Computed values

homoepitaxial growth of Pd on Pd(100) strained by −2%, at 368 K and a flux of 0.001 ML s⁻¹
functional: PBE hop and exchange barriers with kinetic Monte Carlo
fraction of atoms that exchange places with seed atoms: 0.0 %